{"compound": "vacant Ga site holding 2 added H near the interface between amorphous Al2O3 and the amorphous InGa3Zn2O8 beneath it", "system": "within non-crystalline InGa3Zn2O8, 2.2 Å from interface no. 1", "method": "r²SCAN", "remark": "one site in one model; includes a wider rearrangement of the stack; not checked against measurements", "binding energy (positive if bound) relative to 2 separate atoms of interstitial H 5.5 Å into the amorphous InGa3Zn2O8, Fermi level at the VBM of amorphous InGa3Zn2O8 [eV]": -0.31}